Computed values

Crystal; Space group; System; Method; Remark; Result
Cl3Mn3N; Pm-3m; in the Mg3NCl3 lattice; PW91+U; -; magnetic moment per atom 2.14 μB per atom
GaInO6Sn2; R3; -; PBE; -; average volume per atom 13.1 Å³/atom
InN3Y2; P-3m1; -; PET-MAD-S 1.6 (machine-learned potential); -; "shear modulus (VRH average) 88.75 GPa; Hill Young's modulus EH 227.0 GPa; C11 317.7 GPa; C12 105.1 GPa; C13 93.44 GPa; C33 320.6 GPa"
ordered SnS0.5Se0.5; Pmn21; under 2 GPa; r2SCANh; -; computed electronic band gap 1.20 eV
ordered AlSb0.75P0.25; P-43m; (001) in-plane biaxial strain of -1%; HSE06@PBE; -; computed electronic band gap 1.43 eV
AlInO3; P63/mmc; (10-10) in-plane biaxial strain of -1%; r2SCAN; -; average volume per atom 10.8 Å³/atom
Al2O7ScTa; Cmmm; -; PBE; -; average volume per atom 11.0 Å³/atom
C2GeSi5; Cm; -; LAK; doubtful: it includes the strain energy of another functional's geometry; formation energy 0.52 eV per atom
GeSi11; P-4m2; (001) in-plane biaxial strain of +3.6%; HSEsol; doubtful: the step to a band edge, which was taken from another method's bands, may not hold here; computed minimum direct band gap 0.584 eV
Ni5AgSn2; Amm2; -; PBEsol; -; "ρ 9.952 g cm⁻³; mean nearest-neighbour distance 2.569 Å; lattice parameter a 4.297 Å; lattice constant b 5.449 Å; c-axis length 9.105 Å; mean Ag-site bond distance (CN = 12) 2.676 Å"
rocksalt NV; Fm-3m; -; r2SCAN+rVV10; -; "density of states within about 0.2 eV of the Fermi energy 0.828 states/eV per atom; Fermi velocity averaged over the Fermi surface 4.465 10⁵ m/s"
PtSi4Ti2Zr; Pm; -; rSCAN; doubtful: it includes the strain energy of another functional's geometry; formation energy -0.62 eV per atom